{"formula": "alpha-cristobalite SiO2 (101) surface, single silanol coverage 4.9 /nm²", "case": "reaction O-Hf(C5H5)(NMe2)2* + H → O-Hf(C5H5)(NMe2)* + HNMe2 (ligand's removal by a hydrogen atom; following O-H* + HfCp(NMe2)3 → O-Hf(C5H5)(NMe2)2* + HNMe2; the grafted Hf is bonded to one O of the surface), slab model with a 1.63 nm² lateral cell", "xc": "ωB97M-V//r2SCAN+rVV10", "remark": "not checked against measurements", "transition-state energy (relative to the separated reactants) [eV]": -0.14}